Calculated properties

| formula | symmetry | case | functional | result |
|---|---|---|---|---|
| ZnAl2GeN4 | Pmn2_1 | neutral nitrogen vacancy (V_N) | r2SCAN meta-GGA | net moment change per monovacancy (ΔM_vac) 1 μB |
| AlSbI6 | C2/m | - | r²SCAN+rVV10 | incompressibility 9 GPa |
| cubic Lu2O3 | - | calcium interstitial defect (Ca_i) | r2SCAN meta-GGA | binding energy (BE) of one additional Ca atom -3.99 eV; insertion voltage V_ins (one Ca atom added) -1.99 V; relaxation volume Ω_rel of an interstitial calcium atom 15.6 Å³; M_tot(host cell + one Ca atom) − M_tot(host cell) 0.00 μB |
| ordered Zr0.75Ti0.25Zn | P4/mmm | (001) face | r2SCAN meta-GGA | γ_surf 2.00 J m-2 |